HSE06 on r²SCAN geometries run on low-density amorphous structure of InGaZnO₄ at 4.75 grams per cubic centimetre, metal atom (of those within 4 Å) whose 1s level changes most at interstitial H (charge +1) (remark: such values missed their lab check; a learned potential made the glass; some sites include a lasting rearrangement of the glass) finished: size of the quadrupole coupling C_Q of ⁷¹Ga (mean over 10 sites where that is Ga) = 21.2 MHz, size of the quadrupole coupling C_Q of ⁷¹Ga (lowest of 10 sites where that is Ga) = 13.8 MHz, size of the quadrupole coupling C_Q of ⁷¹Ga (highest of 10 sites where that is Ga) = 28.5 MHz, scatter (1σ) of the size of the quadrupole coupling C_Q of ⁷¹Ga (over 10 sites where that is Ga) = 4.7 MHz